Calculated properties

## HfTiZn (space group P4/nmm, #129)
DFT (r2SCAN) results
states at Fermi level with spin-orbit coupling: 0.88 per eV per atom
cohesive energy with spin-orbit coupling: 4.23 eV/atom

## Tb2Tl (space group Pmmn, #59)
DFT (r2SCAN) results
remark: 4f levels left out
states at Fermi level with spin-orbit coupling: 0.48 per eV per atom

## La2Ni4PtSb3 (space group P-4m2)
DFT (r2SCAN) results
states at Fermi level with spin-orbit coupling: 0.70 per eV per atom

## MnZrSnSe3 (space group Cmcm)
r2SCAN+rVV10 results
states at Fermi level with spin-orbit coupling: 0.22 per eV per atom